* low-cristobalite SiO2 (101) facet terminated by single silanols at 4.9/nm², surface O atom (bonded to Si, and to Si of the adsorbate; level with the adsorbate-free surface's top heavy atom) beside the adsorbed product of the step O-H* + SiH(NMe2)3 → O-SiH(NMe2)2* + HNMe2, surface coverage 0.61 nm⁻²: r2SCAN on r2SCAN+rVV10 geometries (remark: the product may have lower forms) Bader charge of O (ground state) -1.63 e, Bader charge of O (with the core hole, counting its charge) -0.91 e